First-principles data

We ran HISS on Mg3Ru3Ga2B (P31m, no. 157) and found that its DOS near E_F (about ±0.4 eV) is 0.255 states/eV per atom.

We ran HSE06+D3(BJ) on As substituting for Se in MoSSe (Pnnm) (1 in 8) and found that its calculated electronic gap between occupied and empty levels is 0.000 eV.

We ran r²SCAN+D3(BJ)-ATM on a (10-11)-oriented CaMg6Zn6 surface (P6/mmm, no. 191) (thickness t = 8.4 Å) (remark: doubtful) and found that its DOS near E_F (about ±0.2 eV) is 0.365 states/eV per atom.

We ran AM05 on Nb4N5 (I4/m) and found that its DOS near E_F (about ±0.4 eV) is 0.235 states/eV per atom.

When Zr5NO2 (C2/c, no. 15) is calculated with MVS, the DOS near E_F (about ±0.4 eV) is 0.416 states/eV per atom.

We ran MACE-MPA-0+D3(BJ) (machine-learned potential) on LiAg3Cl4 (I-42m, no. 121) and found that its heat of formation is -0.9 eV atom⁻¹.

We ran r²SCAN on the (11-20) surface of HgZn4STe4 (R3m) (4.3 Å film) and found that its EA is 3.2 eV.

We ran WC on a manganese dopant on a cadmium site (next to 1 S and 3 Te) in MgCdSTe (R3m, no. 160) (substituted fraction x = 1/8) and found that its total spin magnetic moment of the cell is 5 μB and its largest local magnetic moment (spin contribution) is 4.525 μB.

When Sc4SnBiN2 (P-6m2) is calculated with r²SCAN+D3(BJ), the DOS near E_F (about ±0.4 eV) is 0.428 states/eV per atom.

When a cobalt dopant on a cadmium site in cadmium germanium phosphide chalcopyrite (substituted fraction x = 1/10) is calculated with vdW-DF-C09, the total spin magnetic moment of the cell is 3 μB and the largest local magnetic moment (spin contribution) is 2.002 μB.

When a (0 1 0)-oriented In3Al2P5 surface (Cm, no. 8) (thickness t = 4.0 Å) is calculated with HSE, the ionisation energy is 6.1 eV.

When Ca4MgCdP2As2 (Cm) is calculated with GGA-PBEsol, the compression modulus is 51 GPa.